{"compound": "SiO2 on Si(001) (model 2)", "system": "O atom (bonded to 2 Si at 1.67 to 1.68 Å with an angle of 142°; 2.9 Å from the defect's centre; 2.0 Å into the Si from the interface) at a regular Si-Si bond with added 2 H (charge 0; 1.3 Å into the Si from the interface) in a stack", "method": "r²SCAN ΔSCF on HSE06 geometries", "remark": "atoms' shifts narrowly missed their lab check; one small model of the interface; atoms move off their sites; the named bond stays whole, and another breaks; includes this model's interface dipole", "O 1s core-electron binding energy shift (ΔCEBE), zeroed at the interior average of the amorphous SiO2 film without the defect [eV]": -1.52}
{"compound": "gas-phase DEA reaction SFBr + e⁻ → SF⁻ + Br", "method": "PBE0-D3(BJ)//ωB97X-D3(BJ)", "remark": "not checked against measurements", "0 K thermochemical limit for the reaction [eV]": 0.22}
{"compound": "reaction Ir(acac)(CO)2* → Ir(acac)(CO)* + CO* on Si-terminated IrSi(011) (axes b < a < c)", "system": "acac: acetylacetonate", "method": "rev-vdW-DF2", "remark": "this method missed its lab check; the saddle has no imaginary mode on a rigid slab", "intrinsic activation energy of the surface step, from the adsorbed reactant [eV]": 0.46, "apparent activation energy relative to the gas-phase reactant [eV]": -2.30}
{"compound": "one Sn atom on a free-standing pristine SnS2 monolayer with the octahedral 1T structure", "system": "relaxed adsorbed position, 48 atoms per periodic cell of the sheet", "method": "r²SCAN+rVV10", "highest occupied level relative to vacuum on the atom side [eV]": -5.17, "bottom empty electronic level, measured from the vacuum level on the side where the atom sits [eV]": -4.67}